First-principles data

With r²SCAN, we obtain for CaCuH₂ (space group P4/mmm) a density of 3.96 g/cm3, an energy relative to competing phases of 198 meV per atom and a density of states at the Fermi level of 0.22 per eV per atom.
Calculations on Br₃NaRu (space group R3̄) with r²SCAN+rVV10 yield a density of 4.97 g/cm3, an energy relative to competing phases of 147 meV per atom and a cohesive energy per atom of 3.24 eV atom⁻¹.
When Nd2Ti2O7 (P21/m) is measured, the density is 5850 kg/m³. With r²SCAN, we obtain for neodymium dititanate (space group I4/mmm) a density of 5.27 g/cm3.
With r²SCAN+rVV10, we obtain for Ruddlesden-Popper Ba₃S₇Zr₂ (space group I4/mmm) a density of 4.26 g/cm3, an energy relative to competing phases of 7 meV per atom and a cohesive energy per atom of 5.55 eV atom⁻¹.
In the lab, MnNiSb (F-43m) shows a density of 7530 kg/m³ (C1_b half-Heusler). Calculations on C1b MnNiSb with r²SCAN yield a density of 7.65 g/cm3, an energy relative to competing phases of -120 meV per atom, a cohesive energy per atom of 3.86 eV atom⁻¹ and a density of states at the Fermi level of 0.29 per eV per atom.
As measured, NiScSi3 (Amm2) has a density of 4.09 g/cm³ (measured density). With r²SCAN, we obtain for NiScSi₃ (space group Cmmm) a density of 4.14 g/cm3, an energy relative to competing phases of -22 meV per atom, a cohesive energy per atom of 5.18 eV atom⁻¹ and a density of states at the Fermi level of 0.24 per eV per atom.
With r²SCAN, we obtain for BaGaPb₂Zn (space group I4mm) a density of 8.13 g/cm3, an energy relative to competing phases of 30 meV per atom, a cohesive energy per atom of 2.81 eV atom⁻¹ and a density of states at the Fermi level of 0.27 per eV per atom.
Calculations on CrPSe₃ (space group C2/m) with r²SCAN yield a density of 4.42 g/cm3, an energy relative to competing phases of 71 meV per atom and a cohesive energy per atom of 3.30 eV atom⁻¹.
With r²SCAN, we obtain for InLaPt (space group P6̄2m) a density of 10.35 g/cm3, an energy relative to competing phases of -62 meV per atom, a cohesive energy per atom of 5.11 eV atom⁻¹ and a density of states at the Fermi level of 0.79 per eV per atom.
With r²SCAN, we obtain for Al₂Ga₂K (space group I4/mmm) a density of 3.64 g/cm3, an energy relative to competing phases of -13 meV per atom, a cohesive energy per atom of 2.89 eV atom⁻¹ and a density of states at the Fermi level of 0.22 per eV per atom.
With r²SCAN, we obtain for tin niobate (space group R3) a density of 5.31 g/cm3, an energy relative to competing phases of 29 meV per atom and a cohesive energy per atom of 6.24 eV atom⁻¹.
Calculations on Pt5GeP (space group P4/mmm) with r²SCAN yield a density of 16.72 g/cm3, an energy relative to competing phases of 104 meV per atom, a cohesive energy per atom of 5.40 eV atom⁻¹ and a density of states at the Fermi level of 0.39 per eV per atom.
Calculations on tetragonal BiLaOS₂ with r²SCAN+rVV10 yield a density of 6.26 g/cm3 and a cohesive energy per atom of 5.14 eV atom⁻¹.
With optB86b-vdW, we obtain for Ca₃Cu₂F₄S₂ (space group I4/mmm) a density of 4.03 g/cm3 and an energy relative to competing phases of 0 meV per atom.
Calculations on BCoLaN (space group P4/nmm) with r²SCAN+rVV10 yield a density of 7.30 g/cm3, a cohesive energy per atom of 6.09 eV atom⁻¹ and a density of states at the Fermi level of 0.192 per eV per atom.
Experiment gives SnCl2 (Pnma) a cohesive energy of 870.6 kJ/mol (atomisation enthalpy at 298 K). Experiment gives SnCl2 (orthorhombic, Pnma) a density of 3.95 g/cm³ (298 K). Calculations on stannous chloride (space group P3̄m1) with r²SCAN+rVV10 yield a density of 3.55 g/cm3 and a cohesive energy per atom of 3.15 eV atom⁻¹.
Calculations on PbAs3 (space group R-3m) with r²SCAN+rVV10 yield a density of 6.99 g/cm3, an energy relative to competing phases of 8 meV per atom, a cohesive energy per atom of 3.11 eV atom⁻¹ and a density of states at the Fermi level of 0.25 per eV per atom.
With PBE, we obtain for Ge₂MgY₂ (space group P4/mbm) a density of 5.12 g/cm3, an energy relative to competing phases of -45 meV per atom, a cohesive energy per atom of 4.27 eV atom⁻¹ and a density of states at the Fermi level of 0.30 per eV per atom.
With r²SCAN, we obtain for CdHf₂N (space group P6₃/mmc) a density of 11.97 g/cm3, a cohesive energy per atom of 5.66 eV atom⁻¹ and a density of states at the Fermi level of 0.333 per eV per atom.
Measurements on Zn(OH)2 (orthorhombic, P212121) find a density of 3.053 g/cm³ (298 K). With r²SCAN+D4, we obtain for zinc hydroxide (space group Cmc2₁) a density of 4.05 g/cm3.
Calculations on beryllium carbonate (space group Ama2) with r²SCAN+rVV10 yield a density of 2.24 g/cm3, an energy relative to competing phases of 16 meV per atom and a cohesive energy per atom of 6.10 eV atom⁻¹.
With r²SCAN, we obtain for As₂NiTa (space group Pnma) a density of 10.01 g/cm3, an energy relative to competing phases of 167 meV per atom and a density of states at the Fermi level of 0.30 per eV per atom.
Calculations on ordered CsBaAs₀.₅P₀.₅ (space group P4mm) with r²SCAN+rVV10 yield a density of 4.16 g/cm3 and a cohesive energy per atom of 3.03 eV atom⁻¹.
Experimentally, B2O3 (P3121) has a density of 2.56 g/cm³ (B2O3-I (hexagonal)) and a cohesive energy of 6.4718 eV per atom (hexagonal, 0 K). With r²SCAN, we obtain for α-boron oxide (space group P3₁21) a density of 2.53 g/cm3, an energy relative to competing phases of -1925 meV per atom and a cohesive energy per atom of 6.72 eV atom⁻¹.
With r²SCAN+U, we obtain for CrLiNi₂O₄ (space group Cmmm) a density of 5.56 g/cm3 and an energy relative to competing phases of 3 meV per atom.
With r²SCAN, we obtain for Mg2Zr2C (space group P-3m1) a density of 4.05 g/cm3, an energy relative to competing phases of -1 meV per atom, a cohesive energy per atom of 4.93 eV atom⁻¹ and a density of states at the Fermi level of 0.51 per eV per atom.
Calculations on CdIn₂Na (space group Cmcm) with r²SCAN+rVV10 yield a density of 6.04 g/cm3, a cohesive energy per atom of 2.11 eV atom⁻¹ and a density of states at the Fermi level of 0.225 per eV per atom.
In experiments on GeS2 (phase not stated), the density is 2.94 g/cm³ (287 K) and the cohesive energy is 3.63 eV per atom (heats of formation). With r²SCAN+rVV10, we obtain for GeS2 (space group Pmc21) a density of 3.29 g/cm3, an energy relative to competing phases of 35 meV per atom and a cohesive energy per atom of 3.77 eV atom⁻¹.
Calculations on CrSeCl (space group Pmmn) with r²SCAN+rVV10 yield a density of 4.31 g/cm3, an energy relative to competing phases of 21 meV per atom and a cohesive energy per atom of 3.75 eV atom⁻¹.
With r²SCAN, we obtain for CsNb₃O₁₂SeTe (space group P6₃) a density of 4.66 g/cm3, an energy relative to competing phases of -10 meV per atom and a cohesive energy per atom of 5.51 eV atom⁻¹.
With r²SCAN+rVV10, we obtain for K₂P₃ (space group Fmmm) a density of 2.03 g/cm3, an energy relative to competing phases of -34 meV per atom and a cohesive energy per atom of 3.06 eV atom⁻¹.
With r²SCAN+rVV10, we obtain for RbAgHfTe3 (space group Cmcm) a density of 6.72 g/cm3, an energy relative to competing phases of 41 meV per atom and a cohesive energy per atom of 3.90 eV atom⁻¹.